{"formula": "α-strontium metasilicate", "xc": "PBE+D3", "E_f [eV/atom]": -3.1, "observed": "formation enthalpy = -1633.9 kJ/mol (298 K)"}
{"formula": "orthorhombic CsGdCdSe3", "sg": "Cmcm, no. 63", "xc": "DFT-LDA", "E_f [eV/atom]": -1.4}
{"formula": "monoclinic CuHg(SeO3)2", "sg": "P21/c, no. 14", "xc": "rVV10", "E_f [eV/atom]": -0.7}
{"formula": "A15 V3Ge", "xc": "r2SCAN meta-GGA", "E_f [eV/atom]": -0.4, "observed": "formation enthalpy = -141.2 kJ/mol, or -0.3659 eV/atom (cubic, 298 K)"}